First-principles data

Crystal	Case	Functional	Remark	Result
a-SiO2 (4.1 OH/nm²)	surface Si atom (bonded to 3 O, and to O of the adsorbate; 3.4 Å below the adsorbate-free surface's top heavy atom) beside adsorbed atomic O, adsorption density 0.69 nm⁻²	r²SCAN+rVV10	one small patch, and a learned potential made the glass; the surface is metastable, as it has a lower form; a bond of the surface opens	shortest bond length Si-O 1.60 Å; longest bond length Si-O 1.61 Å; bond length Si-O (to the adsorbate) 1.68 Å
adsorbate-free Mo (110) facet	Si atom (in C5H13O2Si; bonded to 2 O and C, and to 2 Mo of the surface) of reacted Si(nPr)(OMe)3 (split into C5H13O2Si (on Mo) and CH3O (on Mo)), adsorption density 0.65 nm⁻²	r²SCAN+rVV10	other products may be lower	shortest bond length Si-O 1.65 Å; longest bond length Si-O 1.79 Å; bond length Si-C 1.91 Å; shortest bond length Si-Mo (to the surface) 2.59 Å; longest bond length Si-Mo (to the surface) 2.75 Å; height above the adsorbate-free surface's top heavy atom 2.2 Å
adsorbate-free W (110) facet	Si atom (in C6H15O3Si; bonded to 3 O, and to W of the surface) of reacted Si(OEt)4 (split into C6H15O3Si (on W) and C2H5O (on W)), adsorption density 0.88 nm⁻²	r²SCAN+rVV10	other products may be lower	shortest bond length Si-O 1.64 Å; longest bond length Si-O 1.74 Å; bond length Si-W (to the surface) 2.50 Å; height above the adsorbate-free surface's top heavy atom 2.2 Å
gaseous trimethoxy(phenyl)silane (SiPh(OMe)3)	Si atom (bonded to 3 O and C), molecule in vacuo	r²SCAN+rVV10	-	shortest bond length Si-O 1.63 Å; longest bond length Si-O 1.64 Å; bond length Si-C 1.85 Å
hydroxyl-covered monoclinic HfO2(-111) with OH densities of 2.3 nm⁻² (terminal) and 2.3 nm⁻² (bridging)	Si atom (bonded to 3 O and C, and to O of the surface) of intact adsorbed SiPh(OMe)3, adsorption density 0.76 nm⁻²	r²SCAN+rVV10	-	shortest bond length Si-O 1.68 Å; longest bond length Si-O 1.74 Å; bond length Si-C 1.86 Å; bond length Si-O (to the surface) 1.92 Å; height above the adsorbate-free surface's top heavy atom 0.9 Å